When (0001)-oriented α-quartz SiO<sub>2</sub> with 2 F in place of each of 2.8 O atoms per nm² of its originally bare, siloxane-bridged surface (1.44 nm² surface cell) is calculated with r2SCAN+rVV10 (remark: a rebuilt layer, which a real surface needn't reach), the broken backbonds per supercell is 1. When S/Ni(111) with 1.6 S atoms nm⁻² adsorbed on the originally clean surface (0.62 nm² surface cell) is calculated with r2SCAN+rVV10 (remark: its electronic state is in doubt), the broken backbonds per supercell is 0.0. We ran r2SCAN+rVV10 on Br-adsorbed TiN(100) (θ = 1.4 Br/nm², initially adsorbate-free surface) (0.71 nm² surface cell) and found that its broken backbonds per supercell is 0.0. When a rearranged form of amorphous Al2O3 with F, after adsorbing 5.4 HF per nm² (1.11 nm² cell) is calculated with r2SCAN+rVV10 (remark: a rebuilt layer, which a real surface needn't reach; one patch of a glass that a learned potential made), the broken backbonds per supercell is 7. When S/Ir(111) with 15.7 S atoms nm⁻² adsorbed on the originally clean surface (0.76 nm² surface cell) is calculated with r2SCAN+rVV10 (remark: a rebuilt layer, which a real surface needn't reach), the broken backbonds per supercell is 33. We ran r2SCAN+rVV10 on S/Mo(110) with 7.2 S atoms nm⁻² adsorbed on the originally clean surface (0.84 nm² surface cell) and found that its broken backbonds per supercell is 0.0. We ran r2SCAN+rVV10 on O/Al(110) with 6.7 O atoms nm⁻² adsorbed on the originally clean surface (0.90 nm² surface cell) (remark: a rebuilt layer, which a real surface needn't reach) and found that its broken backbonds per supercell is 18. When Cl/Ru(0001) with 7.9 Cl atoms nm⁻² adsorbed on the originally clean surface (0.76 nm² surface cell) is calculated with r2SCAN+rVV10, the broken backbonds per supercell is 0.0. We ran r2SCAN+rVV10 on a reorganized amorphous Si<sub>3</sub>N<sub>4</sub> surface with NH<sub>2</sub> and NH terminations after HF adsorption to a coverage of 5.2 nm⁻² (1.16 nm² surface cell) (remark: a rebuilt layer, which a real surface needn't reach; one patch of a glass that a learned potential made) and found that its broken backbonds per supercell is 7. When hydroxylated monoclinic HfO<sub>2</sub>(-111) with terminal and bridging OH coverages of 2.3 and 2.3 per nm², in which 1.5 OH per nm² have been replaced by Cl (1.31 nm² surface cell) is calculated with r2SCAN+rVV10, the broken backbonds per supercell is 0.0. When a fluorine-terminated MgO(111) slab with 13.1 bridging F per nm², modified by substituting 2 F for each of 1.1 O atoms per nm² (0.92 nm² surface cell) is calculated with r2SCAN+rVV10 (remark: a rebuilt layer, which a real surface needn't reach), the broken backbonds per supercell is 2. When O/Cu(110) with 22.3 O atoms nm⁻² adsorbed on the originally clean surface (0.72 nm² surface cell) is calculated with r2SCAN+rVV10 (remark: a rebuilt layer, which a real surface needn't reach; r2SCAN+rVV10's magnetism here may be an artefact), the broken backbonds per supercell is 60. We ran r2SCAN+rVV10 on the reconstructed clean β-Ga<sub>2</sub>O<sub>3</sub>(010) surface after adsorption of 7.3 HCl molecules per nm² (1.37 nm² surface cell) (remark: a rebuilt layer, which a real surface needn't reach) and found that its broken backbonds per supercell is 15. We ran r2SCAN+rVV10 on initially bare wurtzite ZnO(10-10), after adsorbing 0.7 HF per nm² (1.34 nm² cell) and found that its broken backbonds per supercell is 0.0. We ran r2SCAN+rVV10 on initially bare Pt(111), after adsorbing 11.2 Cl per nm² (0.80 nm² cell) (remark: a rebuilt layer, which a real surface needn't reach; r2SCAN+rVV10's magnetism here may be an artefact) and found that its broken backbonds per supercell is 9. We ran r2SCAN+rVV10 on initially bare Si(100), with buckled dimers (p(2×2)), after adsorbing 1.7 H per nm² (1.18 nm² cell) and found that its broken backbonds per supercell is 0.0. We ran r2SCAN+rVV10 on initially bare rutile TiO2(110), after adsorbing 2.6 HBr per nm² (1.15 nm² cell) (remark: sensitive to the slab's thickness) and found that its broken backbonds per supercell is 0.0. We ran r2SCAN+rVV10 on OH-terminated a-Ta<sub>2</sub>O<sub>5</sub> with 4.7 HF/nm² adsorbed (rearranged structure) (1.27 nm² surface cell) (remark: a rebuilt layer, which a real surface needn't reach; one patch of a glass that a learned potential made) and found that its broken backbonds per supercell is 2. We ran r2SCAN+rVV10 on Si0.5Ge0.5(100)-(2×1), with one Cl on each dimer atom, after replacing 1.6 Cl per nm² by F (1.23 nm² cell) (remark: one random arrangement of the alloy) and found that its broken backbonds per supercell is 0.0. We ran r2SCAN+rVV10 on initially bare AlN(10-10), after adsorbing 4.3 H per nm² (0.93 nm² cell) and found that its broken backbonds per supercell is 0.0. We ran r2SCAN+rVV10 on fluorine-modified In<sub>2</sub>O<sub>3</sub>(111) (bixbyite, bare starting surface, 3.4 substitutions/nm², each replacing one O with 2 F) (1.78 nm² surface cell) (remark: a rebuilt layer, which a real surface needn't reach) and found that its broken backbonds per supercell is 1. We ran r2SCAN+rVV10 on F/W(110) with 3.5 F atoms nm⁻² adsorbed on the originally clean surface (0.85 nm² surface cell) and found that its broken backbonds per supercell is 0.0. When F-covered Ge(100) at 6.3 F atoms/nm², starting from the clean p(2×2) buckled-dimer surface (1.28 nm² surface cell) is calculated with r2SCAN+rVV10, the broken backbonds per supercell is 0.0. When initially bare NiAl(110), after adsorbing 8.7 O per nm² (0.92 nm² cell) is calculated with r2SCAN+rVV10 (remark: a rebuilt layer, which a real surface needn't reach; r2SCAN+rVV10's magnetism here may be an artefact), the broken backbonds per supercell is 26. When the rearranged hydroxylated hexagonal La<sub>2</sub>O<sub>3</sub>(0001) surface with OH groups, after substitution of Cl for 7.5 OH per nm² (1.20 nm² surface cell) is calculated with r2SCAN+rVV10 (remark: a rebuilt layer, which a real surface needn't reach), the broken backbonds per supercell is 2. We ran r2SCAN+rVV10 on F-adsorbed GaN(10-10) (θ = 18.3 F/nm², initially adsorbate-free surface) (0.99 nm² surface cell) (remark: a rebuilt layer, which a real surface needn't reach) and found that its broken backbonds per supercell is 21. We ran r2SCAN+rVV10 on the initially bare (010) surface of α-MoO<sub>3</sub> after O → 2 F exchange at 10.8 O sites per nm² (1.29 nm² surface cell) (remark: a rebuilt layer, which a real surface needn't reach; the slab may be too thin) and found that its broken backbonds per supercell is 2. When Cl-adsorbed RuAl(110) (θ = 12.0 Cl/nm², initially adsorbate-free surface) (1.00 nm² surface cell) is calculated with r2SCAN+rVV10 (remark: a rebuilt layer, which a real surface needn't reach; r2SCAN+rVV10's magnetism here may be an artefact), the broken backbonds per supercell is 9.